First-principles data

crystal	symmetry	theory	C<sub>44</sub> [GPa]	ν (Hill average)	polycrystalline longitudinal elastic wave velocity v<sub>l</sub> [km s⁻¹]	transverse sound velocity v<sub>t</sub> of the polycrystalline aggregate [km s⁻¹]	Debye temperature Θ<sub>D</sub> from the average sound velocity [K]
Ba<sub>4</sub>N<sub>2</sub>FBr	R-3m	PET-MAD-S 1.6 (machine-learned potential)	24.42	0.273	3.735	2.088	233.1